{"compound": "a-InGaZnO (In:Ga:Zn = 2:3:1)", "system": "Ga atom (bonded to 5 O; 3.62 Å from the defect) at an O vacancy holding one H (charge -1; as H on metal; the missing O was bonded to 1 In, 2 Ga and 1 Zn; nearest metals In at 1.6 Å, Ga at 2.0 Å, Ga at 2.1 Å, Zn at 2.7 Å and Ga at 3.5 Å)", "method": "r²SCAN", "remark": "not checked against measurements; a learned potential made the glass; it may ionize in a larger cell; metals trap two of the electrons, and in HSE06 such forms are almost never as stable as charge +1; without the cell's charged background, about 0.2 eV higher per unit of positive charge; with the core hole its sign may differ", "initial-state Ga 1s binding-energy shift (relative to its element's mean in the defect-free film) [eV]": -0.19, "initial-state Ga 1s binding-energy shift (relative to the same atom without the defect) [eV]": 0.13}
{"compound": "amorphous In-Ga oxide (In:Ga = 1:5)", "system": "O atom (bonded to 2 In and 1 Ga; 3.08 Å from the defect) at an O vacancy (charge +2; the missing O was bonded to 1 In and 2 Ga; nearest metals Ga at 1.9 Å, In at 2.2 Å, Ga at 2.3 Å, Ga at 3.2 Å and Ga at 3.3 Å)", "method": "HSE06 on r2SCAN geometries", "remark": "such values missed their lab check; a learned potential made the glass", "quadrupole coupling C_Q of ¹⁷O [MHz]": 4.84}
{"compound": "zircon-type ZrSiO4", "system": "Ge_i migration, path: the lowest for long-range travel along one line, charge 0", "method": "r²SCAN", "remark": "a rival form or path lies close; not checked against measurements", "migration volume (positive if pressure raises the barrier) [Å³]": 0.8, "slope of the migration barrier with tensile biaxial strain in the (001) plane [meV/%]": -57, "slope of the migration barrier with tensile strain under uniaxial stress along [100] (minimum over orientations) [meV/%]": -38, "slope of the migration barrier with tensile strain under uniaxial stress along [100] (maximum over orientations) [meV/%]": -16}
{"compound": "sodium chloride", "space_group": "Fm-3m", "system": "in tension along [110], other stresses relaxed", "method": "r²SCAN", "lowest phonon frequency (over a small supercell's wavevectors without the translations, negative if imaginary, at 18.1% tensile strain) [THz]": 1.76, "lowest phonon frequency (over a small supercell's wavevectors without the translations, negative if imaginary, at 20% tensile strain) [THz]": 1.02}
{"compound": "intermediate in the aqueous cleavage of the Si-O bond of Si(OH)2-O in the ring Si(OH)2O(SiH2O)3 (a cluster model of SiO2) by OH⁻ with N(CH3)4⁺", "system": "3 further explicit waters, etchant at 1 mol/L, its parts already together, associative path; at this point: adduct", "method": "ωB97M-V/SMD//B3LYP-D4", "Si-O Wiberg bond order (bond to the leaving group)": 0.64, "intrinsic atomic orbital charge on the central Si [e]": 1.85, "intrinsic atomic orbital charge on the leaving O [e]": -1.01}
{"compound": "amorphous In-Ga-Zn oxide (In:Ga:Zn = 1:2:1)", "system": "Ga atom (bonded to 4 O; 2.47 Å from the defect) at an O vacancy holding two H (charge +2; as one H on metal and a hydroxyl; the missing O was bonded to 1 In, 1 Ga and 1 Zn; nearest metals Zn at 1.9 Å, Ga at 2.1 Å, In at 2.9 Å, Ga at 3.3 Å and Ga at 3.3 Å)", "method": "r²SCAN", "remark": "not checked against measurements; a learned potential made the glass; without the cell's charged background, about 0.2 eV higher per unit of positive charge; with the core hole its sign may differ", "initial-state Ga 1s binding-energy shift (relative to its element's mean in the defect-free film) [eV]": 0.17, "initial-state Ga 1s binding-energy shift (relative to the same atom without the defect) [eV]": 0.41}
{"compound": "hydroxyl-covered (0001) facet of hexagonal-phase La2O3 (10.0 OH/nm²)", "system": "band of the bend of OH bonded to three La (the higher in wavenumber of 2 such; 6 modes per cell) at the reacting site after the step O-H* + MoO2Cl2 → O-MoO2Cl* + HCl, 1.2 nm² cell", "method": "GGA-PBEsol", "remark": "not checked against measurements; one of several forms of this termination; the product may have lower forms", "infrared intensity (per cell, field normal to the surface) [km/mol]": 15}
{"compound": "alpha-quartz silica", "space_group": "P3221", "system": "Bi incorporated on the Si sublattice (Bi_Si), charge 0, spin 1/2, about C1 symmetry, nucleus: Si with 4 O at 1.59 to 1.63 Å, 1.62 Å from the atom with the most spin", "method": "r2SCAN on HSE06 geometries", "remark": "the isotropic part lacks core polarization", "isotropic ²⁹Si hyperfine coupling a [MHz]": 8.77, "axial ²⁹Si hyperfine coupling b (A∥ = a + 2b) [MHz]": -1.16}
{"compound": "6-atom Ta nanocluster on bare Si-Co-Si-terminated CoSi2(111)", "system": "lowest form found, unreacted with the surface", "method": "RPBE", "remark": "the same calculation in r2SCAN+rVV10 missed its lab check; a much lower form may have been missed; a larger cell may hold a lower, longer shape; rests on an intact structure that is metastable against reacting with the surface; the heaped form may be barely stable, or a saddle", "energy to split into adsorbed clusters of 3 and 3 atoms [eV]": -0.46}
{"compound": "sphalerite-structure AlN:(Sr,Sn) with 8.33 at.% Sr and 8.33 at.% Sn relative to all cations", "system": "stress-free, one quasi-random Al40Sr4Sn4N48 cell", "method": "HSE06 on r2SCAN+rVV10 geometries", "remark": "not checked against measurements", "energy relative to the wurtzite phase [meV per formula unit]": 34.5}
{"compound": "HCl on Si-terminated tetragonal WSi2(112) in the presence of preadsorbed fluorine (12.1 × 10¹⁴ atoms/cm²)", "system": "1.24 nm² cell", "method": "rev-vdW-DF2", "remark": "the surface itself rearranges; the layer has a lower arrangement that the search missed; the search may have missed a lower arrangement of the layer; may include a further rebuilding of the surface", "net Bader charge on the adsorbate [e]": 0.03, "work function change on adsorption [eV]": -0.09, "highest harmonic wavenumber of the adsorbate [cm-1]": 2825}
{"compound": "Si2H6* → SiH3SiH2* + H* on Rh(211) with 1.7 hfac ligands per nm² preadsorbed", "system": "1.78 nm² cell, hfac: hexafluoroacetylacetonate", "method": "harmonic transition-state theory on rev-vdW-DF2", "remark": "this method missed its lab check on clean surfaces' barriers; an adsorbed state may be short-lived; only a state on top of the layer, and a chemisorbed one may have been missed; it may split as it lands; the layer has a lower arrangement that the search missed; the search may have missed a lower arrangement of the layer; the saddle is mainly another motion than the bond's breaking", "log10 of the forward rate constant in s⁻¹ (200 °C)": 9.4, "log10 of the forward rate constant in s⁻¹ (300 °C)": 9.6, "log10 of the forward rate constant in s⁻¹ (400 °C)": 9.8}
{"compound": "wurtzite GaN", "space_group": "P63mc", "system": "In on Ga's site next to Li on Ga's site, charge -1, spin 1/2, about Cs symmetry, nucleus: Ga with 4 N at 1.93 to 1.97 Å, 1.94 Å from the atom with the most spin", "method": "PBEsol on HSE06 geometries", "remark": "the isotropic part lacks core polarization", "isotropic ⁶⁹Ga hyperfine coupling a [MHz]": -66.1, "axial ⁶⁹Ga hyperfine coupling b (A∥ = a + 2b) [MHz]": -0.71}
{"compound": "InAs(110) clean surface", "system": "reaction MeOH → OMe* + H* (dissociative adsorption), 1.57 nm² cell", "method": "transition-state theory on RPBE//r2SCAN+rVV10", "remark": "r2SCAN+rVV10 missed its lab check on barriers", "log10 of the rate of crossing the barrier in s⁻¹ (from the gas at 1 Torr, per free site, 100 °C)": -12.0, "log10 of the rate of crossing the barrier in s⁻¹ (from the gas at 1 Torr, per free site, 200 °C)": -9.1, "log10 of the rate of crossing the barrier in s⁻¹ (from the gas at 1 Torr, per free site, 300 °C)": -7.1, "log10 of the rate of crossing the barrier in s⁻¹ (from the gas at 1 Torr, per free site, 400 °C)": -5.7, "log10 of the rate constant of crossing the barrier in s⁻¹ (from the adsorbed state, 100 °C)": -4.7, "log10 of the rate constant of crossing the barrier in s⁻¹ (from the adsorbed state, 200 °C)": -1.1}
{"compound": "bare monoclinic ZrO2(-111)", "system": "surface O atom (bonded to 2 Zr, and to C of the adsorbate; level with the adsorbate-free surface's top heavy atom) beside intact adsorbed EtCOOH, coverage 0.75 per nm²", "method": "PBEsol ΔSCF on r2SCAN+rVV10 geometries", "remark": "its lab check passed, but had no case like this; at best metastable, as a reacted form is lower; a bond of the surface opens", "core-level O 1s binding energy (from the vacuum level of the adsorbate-free surface, calibrated to one measured line) [eV]": 536.65, "core-level O 1s binding-energy shift (relative to the substrate's own line) [eV]": 1.31}
{"compound": "LaCl3 bulk", "space_group": "P63/m", "system": "etch reaction LaCl3(s) + Hacnac(g) → LaCl2(acnac)(g) + HCl(g) (acnac = 4-iminopent-2-en-2-olate)", "method": "RPBE//r2SCAN+rVV10", "remark": "only r2SCAN+rVV10 has a lab check's verdict", "overall reaction energy per atom removed [eV]": 1.41}
{"compound": "a shorted capacitor of polar (Pca21) Hf0.5Zr0.5O2 (001) on Ti-ended TiN(111) and under Ta-ended TaN(111)", "system": "8 cation planes thick, ordered alloy, rock-salt TiN and rock-salt TaN strained to fit the film, abrupt single-domain model, polarization counted from cubic fluorite, polarized toward the top interface", "method": "HSE06 band edges on the r2SCAN+rVV10 line-up", "remark": "this method missed its lab check", "electron barrier (interface that the polarization points away from) [eV]": 1.44, "electron barrier (interface that the polarization points toward) [eV]": 2.22, "hole barrier (interface that the polarization points away from) [eV]": 4.34, "hole barrier (interface that the polarization points toward) [eV]": 3.56}
{"compound": "a-InGaZnO (In:Ga:Zn = 2:1:2)", "system": "O atom (neighbours Ga at 1.83 Å (which has 4 O), Ga at 1.93 Å (5 O), In at 2.30 Å (5 O), In at 2.58 Å (7 O)), defect-free, quenched sample 5", "method": "r2SCAN ΔSCF", "remark": "not checked against measurements; a learned potential made the glass", "core-level O 1s binding-energy shift (relative to its element's mean in the defect-free film) [eV]": 0.37}
{"compound": "a single Ni adatom at a close-packed step of Ir(100)", "method": "transition-state theory on RPBE with r2SCAN+rVV10's prefactor", "remark": "the same calculation in r2SCAN+rVV10 missed its lab check on barriers; functionals disagree on its spin; the prefactor is assumed, and may be tenfold off", "rate per path of descending the step by exchange (25 °C) [s⁻¹]": 1.8e-14, "rate per path of descending the step by exchange (100 °C) [s⁻¹]": 3.5e-09, "rate per path of descending the step by exchange (250 °C) [s⁻¹]": 0.0037, "rate per path of descending the step by exchange (400 °C) [s⁻¹]": 8.2}
{"compound": "protolysis reaction ReCl5(g) + HN(CH3)2(g) → Re(N(CH3)2)Cl4(g) + HCl(g)", "method": "ωB97X-D3(BJ)", "Re-Cl distance (reacting bond in the first reactant) [Å]": 2.29, "Re-Cl Mayer bond order (reacting bond in the first reactant)": 1.04, "Hirshfeld charge on the Re in the first reactant [e]": 0.46, "H-N distance (reacting bond in the second reactant) [Å]": 1.01, "H-N Mayer bond order (reacting bond in the second reactant)": 0.98}
{"compound": "titanium aluminide", "space_group": "P4/mmm", "system": "He trapped at a vacancy of Ti, He next to 4 Ti and 8 Al", "method": "r2SCAN+rVV10 on rescaled r2SCAN geometries", "remark": "not checked against measurements; run without spin, though r2SCAN would give the crystal moments", "binding energy of interstitial He to the vacancy (positive if they attract, without zero-point energy) [eV]": 2.45, "binding energy of interstitial He to the vacancy (positive if they attract, with zero-point energy from r2SCAN) [eV]": 2.49}
{"compound": "second intermediate in the aqueous cleavage of the Si-H bond of Si(OSiH3)3-H (a cluster model of silicon's native oxide) by OH⁻", "system": "3 further explicit waters, etchant at 1 mol/L, associative path; at this point: with the bond broken and a new group on the center", "method": "B3LYP-D4/C-PCM", "Si-H distance (bond to the leaving group) [Å]": 3.427}
{"compound": "formation of 2 H* from surface-bound H2 on the (321) facet of Mo with N(CH3)2 already adsorbed at an areal density of 3.6 nm⁻²", "system": "1.11 nm² cell", "method": "RPBE//rev-vdW-DF2", "reverse activation barrier from the separately adsorbed products [eV]": 1.35, "energy of the transition state relative to the gas-phase reactant [eV]": 0.00, "energy of the transition state less that on the clean surface, both relative to the gas [eV]": 0.24}
{"compound": "elementary step Mo(OH)Cl4* → MoCl4* + OH* over Mo/Si-terminated MoSi2(110) (tetragonal phase)", "method": "optB88-vdW//rev-vdW-DF2", "remark": "the same calculation in rev-vdW-DF2 missed its lab check", "activation barrier from the adsorbed reactant [eV]": 0.81}
{"compound": "gas-phase abstraction Ru(CH2CHCH2)2(cod) + H → Ru(cyclo[CH2CH2CHCHCH2CHCHCH])(CH2CHCH2)2 + H2", "system": "cod: 1,5-cyclooctadiene", "method": "transition-state theory with Eckart tunneling on ωB97M-V//ωB97X-D3(BJ)", "remark": "not checked against measurements", "log10 of the rate constant in cm³ molecule⁻¹ s⁻¹ (100 °C, high-pressure limit)": -12.8, "log10 of the rate constant in cm³ molecule⁻¹ s⁻¹ (200 °C, high-pressure limit)": -12.3, "log10 of the rate constant in cm³ molecule⁻¹ s⁻¹ (300 °C, high-pressure limit)": -12.0, "log10 of the rate constant in cm³ molecule⁻¹ s⁻¹ (400 °C, high-pressure limit)": -11.7}
{"compound": "Nb_6 on bare Ge(100)-p(2×2) featuring buckled surface dimers, no passivation", "system": "lowest form found, unreacted with the surface", "method": "rev-vdW-DF2", "remark": "the same calculation in r2SCAN+rVV10 missed its lab check; may include a change of the surface itself; an atom lies within the surface; a larger cell may hold a lower, longer shape; rests on an intact structure that is metastable against reacting with the surface", "binding energy per atom against isolated adatoms (positive if bound) [eV]": 0.30, "energy to detach one atom as an isolated adatom [eV]": 0.40, "energy per atom relative to the bulk metal [eV]": 0.93, "energy to split into adsorbed clusters of 4 and 2 atoms [eV]": 0.34, "energy to split into adsorbed clusters of 3 and 3 atoms [eV]": 0.15}
{"compound": "reaction Cu(hfac)(cod)* → Cu(cyclo[CCH2CH2CHCHCH2CH2CH])(hfac)* + H* on Al-terminated θ-CuAl2(001) precovered with 13.7 H per nm²", "system": "1.83 nm² cell, cod: 1,5-cyclooctadiene, hfac: hexafluoroacetylacetonate", "method": "r2SCAN+rVV10//rev-vdW-DF2", "remark": "the same calculation in rev-vdW-DF2 missed its lab check on clean surfaces' barriers; the surface itself rearranges; the layer rearranges into a higher form than its reference, and a lower one may exist; an adsorbed state may be short-lived; it may split as it lands; the barrier may be too high, as the path starts above the reactants' lowest state; may include a further rebuilding of the surface; a lower path, on which other bonds change too, may exist", "activation barrier from the adsorbed reactant [eV]": 3.15}
{"compound": "reactant complex of the gas-phase abstraction Sc(Me-amd)Cp2 + H → Sc(CH3NC(CH3)NCH2)Cp2 + H2", "system": "doublet; Me-amd: N,N'-dimethylacetamidinate", "method": "ωB97M-V//ωB97X-D3(BJ)", "remark": "not checked against measurements", "enthalpy at 298 K relative to the separated reactants [kJ/mol]": 0.8}
{"compound": "the transition state of the gas-phase protolysis Ru(NH2)2F3 + NH3 → Ru(NH2)3F2 + HF", "system": "doublet path", "method": "ωB97X-D3(BJ)", "magnitude of the imaginary frequency [cm-1]": 430, "total Hirshfeld charge on the first reactant's atoms [e]": -0.12, "net spin population on the first reactant's atoms": 1.00}
{"compound": "interfacial diffusion of B along the N-terminated Rh(111)–TiN(111) coincidence boundary", "system": "matched at 16:13 surface cells, rotated by 13.9°, TiN strained by -0.4% and -0.4%", "method": "r²SCAN", "remark": "this method missed its lab check; an idealized interface", "migration barrier of the interstitial B (along [-101]) [eV]": 1.24, "migration barrier of the interstitial B (along [1-21]) [eV]": 1.24}
{"compound": "hydroxylated monoclinic HfO2(-111), with 2.3 terminal OH and 2.3 bridging OH per nm²", "system": "those unreacted O-H bonds that were held in place (4 per cell) around the step O-H* + HfCp2Cl2 → O-Hf(C5H5)2Cl* + HCl, 1.3 nm² cell", "method": "finite-field PBEsol", "remark": "not checked against measurements; other bonds also changed, which the equation doesn't show; the product may have lower forms; each bond is taken as a local mode", "summed infrared intensity of their stretches (after the step, field normal to the surface) [km/mol]": 35}
{"compound": "excess argon atom in a-Ti35Si22N43", "system": "mean over cells, most stable site half filled in equilibrium with ideal Ar gas", "method": "PBEsol on rescaled r2SCAN geometries", "remark": "not checked against measurements; a most stable site has a host atom moved to another place, and a lower one may have been missed; a learned potential made the glass", "log10 of the gas pressure in bar (25 °C)": 38.2, "log10 of the gas pressure in bar (100 °C)": 31.8, "log10 of the gas pressure in bar (400 °C)": 20.5}